Calculated properties

Q: What does r2SCAN+rVV10 on r2SCAN geometries give for cleavage on the (111) plane of SrO (Fm-3m) (cut between atomic planes 1.49 Å apart, with Sr outermost on one side and O on the other) (remark: not checked against measurements)?
A: The peak traction (in rigid separation, estimated at r2SCAN's peak opening) is 42.7 GPa.